crystal & space group & case & method & remark & energy of the highest transition state relative to the substitutional impurity [eV] \\
\hline
hafnium (Hf) & No. 194 & diffusion of interstitial Cr & optB86b-vdW on r2SCAN geometries & the same calculation in r2SCAN missed its lab check & 1.48 \\